crystal & space group & system & method & remark & axial ⁹¹Zr hyperfine coupling b (A∥ = a + 2b) [MHz] \\
\hline
monoclinic ZrO2 & P21/c & C on O's site next to a vacancy of O, charge -1, spin 1/2, on the O site with 4 Zr at a mean 2.21 Å and the O site with 3 Zr at a mean 2.09 Å, about C1 symmetry, nucleus: Zr with 6 O at 2.10 to 2.30 Å and 1 C at 2.19 Å, 6.19 Å from the atom with the most spin & DFT-HSE06 & hardly checked against measurements for such a metal; the orbital term is left out, and may be large; the isotropic part lacks core polarization & -1.38 \\